ordered In$_{0.2}$Al$_{0.8}$P$_{0.6}$As$_{0.4}$ in No. 160, +2.4% biaxial strain in the (0001) plane, other dimensions held / GFN1-xTB (tight binding) / E(ε) − E(0) 12.03 meV/atom / average of the two in-plane principal stresses (tension taken as positive) 3.387 GPa
ordered Sn$_{0.75}$Si$_{0.25}$O$_{2}$ in No. 65, +3% biaxial strain in the (100) plane / DFT-PBE (remark: doubtful) / E(ε) − E(0) 27.92 meV/atom
ordered HgSe$_{0.25}$Te$_{0.75}$ in No. 215, -3.6% uniaxial strain along [111] / Stillinger-Weber (force field) / E(ε) − E(0) 6.354 meV/atom / σ$_{uniaxial}$ (tensile > 0) -1.689 GPa
Sr3Ti2SnO9 in P4/mmm, -2.4% uniaxial strain along [001] / rigid-ion Morse (force field) / E(ε) − E(0) 5.020 meV/atom / σ$_{uniaxial}$ (tensile > 0) -5.505 GPa
Ag$_{5}$Cl$_{4}$F in No. 139, +1% biaxial strain in the (100) plane / GFN1-xTB (tight binding) / E(ε) − E(0) 0.929 meV/atom / average of the two in-plane principal stresses (tension taken as positive) 0.671 GPa
ordered In$_{0.8}$Ga$_{0.2}$As in No. 44, +0.75% shear strain between [010] and [100] / PET-MAD-S 1.6+D3(BJ) (machine-learned potential) / E(ε) − E(0) 0.093 meV/atom / shearing stress (τ) 0.134 GPa
monoclinic Cr3Se4 in C2/m, +2% uniaxial strain along [010] / MACE-MPA-0 (machine-learned potential) / E(ε) − E(0) 2.170 meV/atom / σ$_{uniaxial}$ (tensile > 0) 1.701 GPa
CaP$_{2}$Zn$_{2}$ in No. 164, +1.5% biaxial strain in the (10-10) plane / MACE-MPA-0+D3(BJ) (machine-learned potential) / E(ε) − E(0) 3.844 meV/atom / average of the two in-plane principal stresses (tension taken as positive) 2.152 GPa
As$_{2}$BaCoFe in No. 119, -2.4% biaxial strain in the (100) plane / MACE-MPA-0 (machine-learned potential) / E(ε) − E(0) 10.48 meV/atom / average of the two in-plane principal stresses (tension taken as positive) -3.586 GPa
columbite O$_{2}$Ti, +1.6% uniaxial strain along [001], other dimensions held / Buckingham (force field) / E(ε) − E(0) 2.991 meV/atom / σ$_{uniaxial}$ (tensile > 0) 5.904 GPa
Hf2ZrTaO8 in Amm2, -4.5% uniaxial strain along [010] / DFT-PBEsol / E(ε) − E(0) 15.62 meV/atom / σ$_{uniaxial}$ (tensile > 0) -10.20 GPa
ordered Ga$_{0.5}$Al$_{0.25}$In$_{0.25}$Sb in No. 25, +4.5% uniaxial strain along [010] / DFT-PBE (remark: doubtful) / E(ε) − E(0) 11.96 meV/atom
ordered In$_{0.75}$Ga$_{0.25}$Te$_{0.375}$Se$_{0.625}$ in No. 6, +2% biaxial strain in the (001) plane, other dimensions held / PBE+D3(BJ) / E(ε) − E(0) 5.388 meV/atom / average of the two in-plane principal stresses (tension taken as positive) 1.431 GPa
Ni$_{4}$O$_{5}$Zn in No. 71, -2.25% biaxial strain in the (001) plane, other dimensions held / PET-OMat-S (machine-learned potential) / E(ε) − E(0) 13.06 meV/atom / average of the two in-plane principal stresses (tension taken as positive) -10.16 GPa
IrPtSi$_{2}$ in No. 11, +1.5% biaxial strain in the (010) plane / PET-MAD-S 1.6 (machine-learned potential) / E(ε) − E(0) 6.934 meV/atom / average of the two in-plane principal stresses (tension taken as positive) 4.980 GPa
ordered Ti$_{0.5}$Zr$_{0.5}$S$_{2}$ in No. 164, -2.4% biaxial strain in the (0001) plane / PBE+D3(BJ) / E(ε) − E(0) 13.55 meV/atom / average of the two in-plane principal stresses (tension taken as positive) -4.128 GPa
ordered Hf$_{0.25}$Zr$_{0.5}$Ti$_{0.25}$Si in No. 6, -2% uniaxial strain along [001] / PET-OMat-S (machine-learned potential) / E(ε) − E(0) 5.724 meV/atom / σ$_{uniaxial}$ (tensile > 0) -5.516 GPa
Cd$_{2}$Mg$_{5}$O$_{7}$ in No. 12, -1% biaxial strain in the (001) plane / PET-OMat-S (machine-learned potential) / E(ε) − E(0) 1.880 meV/atom / average of the two in-plane principal stresses (tension taken as positive) -2.801 GPa
Pb3SnSe4 in P4/mmm, +0.8% uniaxial strain along [110] / DFT-HSE06 (remark: doubtful: it includes the strain energy of another functional's geometry) / E(ε) − E(0) 2.256 meV/atom
ordered In$_{0.75}$Al$_{0.25}$P$_{0.5}$As$_{0.5}$ in No. 8, +2% biaxial strain in the (001) plane, other dimensions held / PET-OMat-S (machine-learned potential) / E(ε) − E(0) 8.465 meV/atom / average of the two in-plane principal stresses (tension taken as positive) 2.461 GPa
Sc2GaAlO6 in P-6m2, -2.4% biaxial strain in the (11-20) plane / DFT-PBEsol (remark: doubtful) / E(ε) − E(0) 12.20 meV/atom
ordered W$_{0.25}$Mo$_{0.75}$S$_{1.75}$Te$_{0.25}$ in No. 156, -1% biaxial strain in the (0001) plane / MACE-MPA-0+D3(BJ) (machine-learned potential) / E(ε) − E(0) 3.608 meV/atom / average of the two in-plane principal stresses (tension taken as positive) -3.227 GPa
Al$_{2}$C$_{3}$Hf$_{5}$ in No. 166, -1.2% biaxial strain in the (0001) plane / SevenNet-0 (machine-learned potential) / E(ε) − E(0) 3.076 meV/atom / average of the two in-plane principal stresses (tension taken as positive) -2.584 GPa
ordered AlP$_{0.5}$As$_{0.5}$ in No. 160, +1.5% uniaxial strain along [11-20], other dimensions held / DFT-PBE / E(ε) − E(0) 2.075 meV/atom / σ$_{uniaxial}$ (tensile > 0) 2.034 GPa